Crystal  Space group  System  experiment  Theory  Result
1T-PtSe2  P-3m1  -1% biaxial strain in the (0001) plane  -  PBE+D3(BJ)  lowest q = 0 optical phonon frequency ν_opt (minus sign if imaginary) 163.0 cm-1
TaSi2C3  P3m1  -  -  SevenNet-l3i5 (machine-learned potential)  lowest q = 0 optical phonon frequency ν_opt (minus sign if imaginary) 45.37 cm-1
NiAl3  No. 187  -  NiAl3 (Pnma): band gap 0 eV (metallic, no gap)  GGA-PBE  computed bandgap energy 0.00 eV
GaS  -  2D sheet  -  HSE06@PBE  E_vac − E_VBM 6.80 eV